optB88-vdW//r2SCAN+rVV10 run on amorphous HfO2 with 6.7 OH per 100 Å² of surface, reaction [C6H6N]* + Hf(NO3)4 → NO3* + [C6H6N]Hf(NO3)3 at a full inhibitor layer of aniline (bound by aniline + OH* → C6H6N* + H2O; 4.2 per nm²), less one molecule per cell,, 1.19 nm² cell (remark: not checked against measurements; in the adsorbed product the ligand only bridges to the surface; one patch of a glass that a learned potential made) finished: reaction energy before product desorption, relative to the separated reactants = -0.80 eV